DFT (LDA) gives H(i)^{×} in Al2In5N2P5 (Imm2, orthorhombic) (pure-element reservoirs, 28-atom supercell) (remark: doubtful: it includes the strain energy of another functional's geometry) an E_form of 1.1 eV.
r2SCAN+rVV10 predicts that NPbTi2 (R-3m, rhombohedral) has a DOS within ~0.4 eV of EF of 0.602 states/eV per atom.
EAM (force field) gives the (11-20) facet of Al2CuNi (R3m, rhombohedral) (slab thickness = 4.1 Å) a γ_surf of 1.4 J m-2.
MACE-MPA-0 (machine-learned potential) gives MgNi5Te6 (P-31m, trigonal) a shear modulus (VRH average) of 26.15 GPa, a Young's modulus (Voigt–Reuss–Hill average) of 70.81 GPa, a Voigt-Reuss-Hill Poisson ratio ν_VRH of 0.354, a longitudinal wave speed cL in a polycrystal of 3.917 km s⁻¹, a S-wave velocity of the polycrystalline material of 1.863 km s⁻¹ and a θD^el of 230.3 K.
r2SCAN+SOC gives Cd(Sc) in AgScY2 (P4/mmm, tetragonal) (1 of 8 replaced) a DOS within ~0.4 eV of EF of 1.305 states/eV per atom.
vdW-DF3-opt1 gives CsRb3OBr2 (Immm) (remark: doubtful: the gap is so narrow that the bands may be inverted) an effective mass of electrons of 0.37 mₑ.
DFT-r2SCAN gives IrPdPt2Si4 (Pm, monoclinic) an E_form of -0.7 eV per atom.
DFT-HSE06 gives In(Zr) in C2SiZr (P3m1, trigonal) (1 of 9 replaced) (remark: doubtful: it includes the strain energy of another functional's geometry) a substitutional energy of 3.5 eV.